Q: What does GGA-PBEsol give for the (101) surface of Co2Fe (I4/mcm) (5.1 Å film)?
A: The mean density of states in a window of roughly ±0.2 eV centred on E_F is 1.170 states/eV per atom, the spin polarisation of the electronic states near the Fermi level is -64.39 % and the maximum spin magnetic moment on a single atom is 2.814 μB.

Task: estimate the r²SCAN result for the (10-10) facet of Pt2Sc3 (P-3m1, trigonal) (11.8 Å film).
Answer: mean density of states in a window of roughly ±0.2 eV centred on E_F 0.737 states/eV per atom

Q: What does DFT-LDA give for a neutral Te-on-In antisite (site 2 of 2) in In3Ga2Te5 (C2/m) (30-atom cell)?
A: The mean density of states in a window of roughly ±0.4 eV centred on E_F is 0.434 states/eV per atom.

Task: estimate the r²SCAN result for NbRu2Cu (P4/mmm).
Answer: mean density of states in a window of roughly ±0.4 eV centred on E_F 0.865 states/eV per atom

Q: What does GGA-PBEsol give for a (10-10)-oriented film of Ca3Ga3Ge2Mn (about 12 Å thick (on the ordered crystal's own axes), with Mg for the outermost Ca)?
A: The mean density of states in a window of roughly ±0.2 eV centred on E_F is 0.497 states/eV per atom, the spin polarisation of the electronic states near the Fermi level is -28.89 % and the maximum spin magnetic moment on a single atom is 3.184 μB.

Task: estimate the HSE result for the (110) facet of At2Bi3LiO4 (Amm2, orthorhombic) (7.9 Å film).
Answer: average nearest-neighbour interatomic distance 2.320 Å, extent of the slab's atomic coordinates along the surface normal 5.807 Å and shortest interatomic distance 1.956 Å

Q: What does r²SCAN give for a neutral Al vacancy (site 2 of 2) in In2AlN3 (P3m1) (36-atom cell)?
A: The avg. 1NN radial relaxation around the defect (+ outward, − inward) is 0.544 Å and the maximum host-atom displacement Δr_max is 0.610 Å.

Q: What does PBEsol+SOC give for U-site La in Os2U (P63/mmc, hexagonal) (25% La)?
A: The mean density of states in a window of roughly ±0.4 eV centred on E_F is 1.574 states/eV per atom, the net spin magnetisation per cell is 0.433 μB, the maximum spin magnetic moment on a single atom is 0.328 μB and the largest single-atom μ_orb (magnitude) is 0.298 μB.

Task: estimate the r²SCAN+rVV10 result for Al substituting for Si (next to 6 Fe, 1 Ir and 6 Si) in Fe3IrSi4 (R3) (1 in 16) (remark: doubtful: the cells may differ in a second way, such as a distortion that only some of them made, so their differences needn't come from the stated change).
Answer: ΔE_sub -0.08 eV

Q: What does HSE give for Si substituting for Sb in Sr4Bi2Sb (I-42d) (1 in 4)?
A: The mean density of states in a window of roughly ±0.4 eV centred on E_F is 0.577 states/eV per atom.

Task: estimate the HSE result for Rh2Sb (Pnma, orthorhombic) (remark: doubtful: it includes the strain energy of another functional's geometry).
Answer: formation energy per atom -0.59 eV per atom

Q: What does r²SCAN+D3(BJ) give for O6RuSrTe (P312, trigonal) (remark: doubtful)?
A: The calculated width of the largest electronic gap close to E_F is 1.338 eV.